First-principles data

HSE06 run on h-boron nitride, defect pair of a missing nitrogen atom and interstitial hydrogen, at the measured lattice, charge -1, spin 1/2, about Cs symmetry, nucleus: B with 3 N at 1.42 to 1.43 Å, 2.39 Å from the atom with the most spin (remark: in a test radical the isotropic part was over 25% off the all-electron value) finished: ¹¹B isotropic HFCC = 5.12 MHz, ¹¹B anisotropic hyperfine constant b (A∥ = a + 2b) = 3.54 MHz